Computed values

Si(100)-(2×1), with one NH2 and one H on each dimer, and every NH2 on the same side of the row, band of the symmetric Si-C stretch of CH3 bonded to Si (mixed with the bend of NH bonded to two Si; one mode per cell) at the reacting site after the step N-H* + SiMe3(NMe2) → N-SiMe3* + HNMe2, 1.2 nm² cell by r²SCAN+rVV10 (remark: the product may have lower forms) → harmonic wavenumber 591 cm-1, harmonic wavenumber with D in place of H 525 cm-1
α-cristobalite SiO2(101) with 4.9 single silanols per nm², band of the antisymmetric Hf-Cl stretch of Cl bonded to Hf (one mode per cell) at the reacting site before the step O-HfCl3* + H2S → O-HfCl2(SH)* + HCl (earlier: HfCl4 binds at O-H and loses Cl as HCl), 1.6 nm² cell by r²SCAN+rVV10 (remark: such values missed their lab check in r2SCAN+rVV10; less sure, as it couples to atoms that were held) → harmonic wavenumber 355 cm-1, harmonic wavenumber with D in place of H 353 cm-1